First-principles data

Sr2AgPdNi7Au in P-6m2 was studied in BEEF-vdW (remark: doubtful: it includes the strain energy of another functional's geometry), where its mixing enthalpy with respect to P-6m2 Sr2AgPdAu8 and P-6m2 Sr2AgPdNi8 equals 16.53 meV per atom.